First-principles data

1. a free-standing (011) film of 3 cation layers cut from monoclinic (P21/c) HfO2, bare: HSE06 on r2SCAN+rVV10 geometries (remark: not checked against measurements; the k-mesh can miss a band edge) depth of the bulk conduction band minimum below the higher of the two surface vacuum levels 2.27 eV, χ (bulk CBM, lower-E_vac side) 1.57 eV
2. a free-standing (001) film of 2 cation layers cut from non-polar orthorhombic (Pbcn) ZrO2, indexed on a 5.0 × 5.6 × 5.2 Å cell, bare: HSE06 on r2SCAN+rVV10 geometries (remark: not checked against measurements) bulk energy difference ΔE, parent phase minus monoclinic (P21/c) phase 112.1 meV per cation
3. tetragonal BaTiO3 in P4mm, Zn on Ti's site: r2SCAN with HSE06 band edges + a polaron self-interaction correction (remark: the perfect host is probably unstable at 0 K; a charge may not be stable; the host's gap is unsure; the carriers probably lie mostly on the host's atoms) double acceptor level (2-/1-) above Ev 0.37 eV, double acceptor level (2-/1-) below Ec 2.94 eV
4. polar o-ZrO₂ with 6.25% of the cations replaced by Ce, (001) layer under equibiaxial strain of -1%, one Zr₃₀Ce₂O₆₄ special quasi-random cell, domain-wall-free switching through Pbcm with oxygen displaced across the cation layers: r2SCAN+rVV10 transition-state cell volume normalised by the number of cation sites 33.31 Å3, calculated Eg (at the transition state) 2.41 eV
5. initially clean TiN(100) with 5.6 O atoms added per nm², recoil ejection of O from the surface, outermost O atom with 2 O-Ti bonds to the surface, recoil along the outward surface normal, 0.71 nm² cell, 0 K: PBEsol on r2SCAN geometries (remark: not checked against measurements) energy to remove a neutral O atom to infinity without relaxation 9.07 eV
6. cubic Y₂O₃, Y vacancy, charge +1, spin 1, on the Y site with 6 O at a mean 2.28 Å, about C1 symmetry, nucleus: Y with 6 O at 2.23 to 2.32 Å, 2.28 Å from the atom with the most spin: hybrid DFT (HSE06) (remark: the state is in doubt) atomic spin population (Voronoi partitioning) -0.003 electrons, integrated s spin density inside the atomic PAW sphere -0.001 electrons, l = 1 component of the spin population in the atom's PAW sphere -0.001 electrons, d-projected spin magnetization within the atom's PAW sphere -0.004 electrons, f component of the site's PAW-sphere spin magnetisation 0.001 electrons
7. CH3CH2CH3 adsorbed on Si-terminated C54-TiSi2(111): r2SCAN+rVV10//rev-vdW-DF2 (remark: the same calculation in rev-vdW-DF2 missed its lab check) surface binding energy of the adsorbate, Eb (negative if bound) -0.29 eV, formation energy referenced to gas-phase CH₄ and H₂ 1.21 eV
8. bare copper(111), reaction Hf(NMe2)4 → C8H23HfN4* + H* (by C-H scission; Hf(NMe2)4 = tetrakis(dimethylamido)hafnium) at a full inhibitor layer of 1-hexyne (bound by BuCCH → C6H9* + ½ H2; 6.1 per nm²), less one molecule per cell,, 1.48 nm² slab cell, gas phase at 10 Pa: transition-state theory on optB88-vdW//r2SCAN+rVV10 (remark: not checked against measurements; a surface atom is drawn up, over an unknown barrier; from a constrained structure, not a true saddle; the final products' energy is unknown; with estimated vibrations) log10 of the site-normalised net rate (s⁻¹) at 150 °C, parallel reactions not considered -39.1, log10 of the site-normalised net rate (s⁻¹) at 250 °C, parallel reactions not considered -32.7, log10 of the site-normalised net rate (s⁻¹) at 350 °C, parallel reactions not considered -28.3
9. GaN, Ga-site La: G0W0@r2SCAN + r2SCAN relaxation energies (remark: less sure for a partly filled d or f shell; the host's gap may be too narrow; not converged with the cell's size; not checked against measurements) donor level (0/1+) above Ev 0.15 eV
10. rutile (TiO₂), interstitial Cr atom: hybrid DFT (HSE06) (remark: a lower state may be missing; a further charge may be stable; this method missed its lab check) upper limit of the stable charge-state range 6 e, lowest value of q among the stable charge states 0.00 e
11. gaseous BH2I, name: iodoborane: r2SCAN-D4//ωB97X-D3(BJ) (remark: this method's mean absolute error is over its lab check's limit) vertical IP 9.78 eV
12. B-Nb₂O₅, interstitial Ru atom: r2SCAN with HSE06 band edges (remark: a lower state may be missing; a further charge may be stable; the carriers may be the host's own; a charge may not be stable) upper limit of the stable charge-state range 6 e
13. amorphous InGaZnO4 of low density (5.53 g/cm³), Zn atom (bonded to 4 O; 3.59 Å from the defect) at interstitial H (charge +1; as a hydroxyl; nearest metals Zn at 2.4 Å, Ga at 2.5 Å, Ga at 2.5 Å, In at 2.6 Å and In at 3.0 Å): DFT (r2SCAN) (remark: not checked against measurements; a learned potential made the glass; without the cell's charged background, about 0.2 eV higher per unit of positive charge; with the core hole its sign may differ) initial-state zinc 1s core-electron binding energy minus its mean value in the film without defects 0.06 eV, initial-state ΔBE(Zn 1s) vs. the same atom without the defect 0.09 eV
14. gas-phase ion-pair formation e⁻ + WOF4(OMe2) → WF4(OMe2)⁺ + O⁻ + e⁻: r2SCAN-D4//ωB97X-D3(BJ) (remark: not checked against measurements) 0 K thermochemical threshold energy 13.23 eV
15. amorphous SiO₂ with 4.1 OH/nm², reaction O-[C3H9Si]* + Hf(NO3)4 → O-Hf(NO3)3* + [C3H9Si]NO3 at a full inhibitor layer of (dimethylamino)trimethylsilane (bound by SiMe3(NMe2) + H* → SiC3H9* + C2H7N; 2.8 per nm²), less one molecule per cell,, 1.45 nm² slab cell, gas phase at 10 Pa: transition-state theory on optB88-vdW//r2SCAN+rVV10 (remark: not checked against measurements; one patch of a glass that a learned potential made; the slab has a lower form; with estimated vibrations) log10 of the site-normalised net rate (s⁻¹) at 150 °C, parallel reactions not considered -13.4, log10 of the site-normalised net rate (s⁻¹) at 250 °C, parallel reactions not considered -11.4, log10 of the site-normalised net rate (s⁻¹) at 350 °C, parallel reactions not considered -10.1
16. amorphous Al2O3 with 7.2 OH per nm², reaction MoCl5 → MoCl4* + Cl* at a full inhibitor layer of trichloro(propyl)silane (bound by Si(nPr)Cl3 + H* → SiC3H7Cl2* + HCl; 2.7 per nm²), less one molecule per cell,, 1.11 nm² cell, gas at 10 Pa: transition-state theory on r2SCAN+rVV10 (remark: not checked against measurements; one patch of a glass that a learned potential made; the slab has a lower form; with estimated vibrations) log10 of the prefactor of the reaction from the adsorbed state in s⁻¹ at 400 °C 12.1, log10 of the rate constant from the adsorbed state in s⁻¹ at 400 °C 2.1
17. bare W(110), HfCl4 adsorbed on a full inhibitor layer of 2,2,6,6-tetramethyl-3,5-heptanedione (enol) (bound by Hthd → C11H19O2* + ½ H2; 1.3 per nm²), 1.48 nm² cell, gas at 10 Pa: transition-state theory on optB88-vdW//r2SCAN+rVV10 (remark: not checked against measurements; it binds more strongly between the inhibitors; rates may be too high at low temperature; with estimated vibrations) log10(equilibrium coverage) of the molecularly adsorbed species at 250 °C, as a fraction of sites and with reactions neglected -7.0
18. aqueous-phase reaction of OH⁻ with SiH₂(OH)-Si(OH)₃ (Si cluster model) that breaks the Si-Si bond, associative pathway, 3 additional explicit waters, etchant concentration 1 mol/L: r2SCAN-D4/SMD//B3LYP-D4 (remark: this method missed its lab check) G_rel of the reactant complex (RC) at 25 °C, with the infinitely separated reactants set to zero -27.5 kJ/mol, G(TS1) − ΣG(isolated reactants) at 25 °C (Si–O bond formation and 2 H transfers) 2.5 kJ/mol, free energy of intermediate 1 (adduct) at 25 °C with respect to the separated reactants 0.4 kJ/mol, ΔG(TS2, Si–Si cleavage) vs. separated reactants at 25 °C 41.9 kJ/mol, ΔG(IM2) relative to isolated reactants (bond cleaved, new group on central atom, T = 25 °C) 5.0 kJ/mol, Gibbs free energy change at 25 °C from the isolated reactants to the third transition state (transfer of hydrogen) 0.4 kJ/mol
19. thermal ALD of ruthenium films on Ru(10-11) from RuO₄, with NH₃ as the second reactant, doses: 10 Pa for 2 s then 100 Pa for 10 s, with 5 s purges: a mean-field microkinetic model on r2SCAN+rVV10//rev-vdW-DF2 (worse than guessing on published processes) (remark: this model missed its lab check; self-limited growth) net Ru atom uptake per ALD cycle at 400 °C 4.3 atoms/nm²
20. amorphous In-Ga-Zn oxide (In:Ga:Zn = 1:1:4), O atom (bonded to 1 Ga and 3 Zn; 3.67 Å from the defect) at an O vacancy holding one H (charge -1; as H on metal; the missing O was bonded to 1 In and 3 Zn; nearest metals Ga at 1.5 Å, In at 1.8 Å, Zn at 2.5 Å, Zn at 2.6 Å and Zn at 3.3 Å): DFT (r2SCAN) (remark: such values missed their lab check; a learned potential made the glass; metals trap two of the electrons, and in HSE06 such forms are almost never as stable as charge +1) nuclear quadrupole coupling constant C_Q of ¹⁷O 4.07 MHz, asymmetry ηQ of the quadrupole coupling tensor 0.49
21. 8-formula-unit SrZrO₃ perovskite supercell with 2 Ca substituted for Sr, one quasi-random supercell, stress: none, space group: P21/m, pseudocubic axes: a ≤ b ≤ c: DFT-PBEsol (remark: the same calculation in PBEsol on the r2SCAN+rVV10 structure missed its lab check) high-frequency dielectric constant along a 4.65, ε∞ (E ∥ b) 4.67, optical dielectric constant along the c axis 4.71
22. polar o-Hf₀.₅Zr₀.₅O₂ with 6.25% of the cations replaced by Sn, ε_biax = +2%, (001) film, one Hf₁₅Zr₁₅Sn₂O₆₄ SQS, monodomain, axes: 1 long, 3 along P (P = 0 in fluorite): r2SCAN+rVV10 (remark: not checked against measurements) effective d33 of a film clamped by its substrate, along the film normal -6.94 pm/V
23. IrSrP in #198, r2SCAN-relaxed structure: DFT (r2SCAN) Sharvin conductance per unit area through the (001) plane 0.187 ×10¹⁵ S/m², Sharvin conductance per unit area through the (110) plane 0.196 ×10¹⁵ S/m², Sharvin conductance per unit area through the (111) plane 0.208 ×10¹⁵ S/m²
24. Ge dangling bond back-bonded to three Ge atoms near the SiO₂/Ge(001) interface, 0.7 Å into the Ge from interface 1, total charge +1, reaction: Ge-H + H on an anion → bare Ge + H2: HISS + transition-state theory with a kT/h prefactor (remark: one path at one site in one model; the reactants have a lower arrangement; not checked against measurements) order of magnitude, log10(k/s⁻¹), of the forward rate with zero-point vibrational energy correction at 125 °C 4.9, order of magnitude, log10(k/s⁻¹), of the forward rate with zero-point vibrational energy correction at 400 °C 8.4
25. B-Ta2O5 in C2/c, Ga on Ta's site, with the pure elements as reservoirs: hybrid DFT (HSE06) (remark: a hybrid suits this metal reservoir poorly; not checked against measurements) formation energy with the Fermi level at midgap 5.92 eV, defect charge state q (EF at midgap) -2 e, formation energy (charge 0, Fermi level at VBM) 8.25 eV, formation energy (charge -1, Fermi level at VBM) 9.41 eV, formation energy (charge -2, Fermi level at VBM) 10.68 eV
26. gaseous GeBr2I, name: dibromoiodogermyl radical: binary-encounter-Bethe (BEB) theory on Hartree-Fock orbitals with an ωB97M-V threshold (remark: not checked against measurements) electron-impact ionization rate constant (Maxwellian EEDF, Te = 2 eV) 5.9e-16 m³/s, electron-impact ionization rate constant (Maxwellian EEDF, Te = 3 eV) 4.7e-15 m³/s, electron-impact ionization rate constant (Maxwellian EEDF, Te = 5 eV) 2.8e-14 m³/s, electron-impact ionization rate constant (Maxwellian EEDF, Te = 10 eV) 1.3e-13 m³/s
27. ZrHfO₄ in #7, interstitial N atom, polar orthorhombic phase, alternating Hf/Zr (001) layers, charge state -3, O site coordinated by 2 Zr (2.04–2.16 Å) and 1 Hf (2.13 Å): DFT (r2SCAN) (remark: such values missed their lab check; metastable, as the same atoms form a lower defect) initial-state chemical shift of the oxygen 1s binding energy for one atom 3.3 Å from the centre of the defect, referenced to the perfect lattice -0.81 eV, initial-state O 1s BE shift vs. pristine bulk (one atom at 3.4 Å from the defect center, lower-valued of 2 distinct environments there) -0.52 eV, initial-state ΔEB(O 1s) w.r.t. perfect crystal (one atom at r = 3.4 Å from defect center, higher-valued of 2 site types at this r) -0.44 eV, initial-state chemical shift of the oxygen 1s binding energy for one atom 4.1 Å from the centre of the defect, referenced to the perfect lattice -0.60 eV, initial-state chemical shift of the oxygen 1s binding energy for one atom 4.7 Å from the centre of the defect, referenced to the perfect lattice -0.61 eV
28. AlF₃ in amorphous form, reaction Al* + 3 F* + 3 C2H6(g) → Al vacancy + Al(C2H5)3(g) + 3 HF(g) at a top Al atom (originally bonded to 5 F), lateral cell area of 1.39 nm²: RPBE//r2SCAN+rVV10 (remark: r2SCAN+rVV10 missed its lab check on which materials etch; one site of one small amorphous model) overall ΔE per removed atom 8.42 eV
29. RuCp2 adsorbed on bare RuAl(110), coverage 1.00 per nm², intact: rev-vdW-DF2 (remark: at best metastable, as a reacted form is lower in r2SCAN+rVV10) shortest interfacial C-Ru bond, adsorbate C to substrate Ru 2.42 Å
30. amorphous form of In₂O₃, In atom (bonded to 5 O; 3.75 Å from the defect) at an O vacancy holding one H (charge -1; as H on metal; the missing O was bonded to 3 In; nearest metals In at 1.8 Å, In at 1.9 Å, In at 2.2 Å, In at 3.5 Å and In at 3.5 Å): HSE06 on r2SCAN geometries (remark: such values missed their lab check, which had only other elements; a learned potential made the glass; it may ionize in a larger cell; metals trap two of the electrons, and in HSE06 such forms are almost never as stable as charge +1) ¹¹⁵In quadrupolar coupling constant C_Q -399 MHz
31. bare Ru(0001) versus amorphous Si3N4 with 4.3 F and 4.3 NH per nm², initial uptake of tricarbonyl(trimethylenemethane)ruthenium after the inhibitor aniline (100 Pa; a full layer wherever it stays), precursor at 10 Pa: transition-state theory on optB88-vdW//r2SCAN+rVV10 (no better than guessing on published processes) (remark: r2SCAN+rVV10 missed its lab check on sticking probabilities; first steps on ideal surfaces, not a film's selectivity; one patch of a glass that a learned potential made; the limits are for a further step that takes 1 s or no time; the slab has a lower form; this approach missed its lab check on selectivity; uptake on Ru(0001) may be too high; uptake on fluorinated Si3N4 may be too low) lower limit of log10 of the uptake rate on Ru(0001) over that on fluorinated Si3N4 (250 °C) 10.9, lower limit of log10 of the uptake rate on Ru(0001) over that on fluorinated Si3N4 (350 °C) 9.9, upper limit of log10 of the uptake rate on Ru(0001) over that on fluorinated Si3N4 (250 °C) 13.4, upper limit of log10 of the uptake rate on Ru(0001) over that on fluorinated Si3N4 (350 °C) 12.7
32. dissociation of adsorbed AlO into adsorbed Al and O on Mo(110): r2SCAN+rVV10//rev-vdW-DF2 (remark: the same calculation in rev-vdW-DF2 missed its lab check; the saddle has no imaginary mode on a rigid slab) energy barrier for the surface reaction from the adsorbed initial state 0.23 eV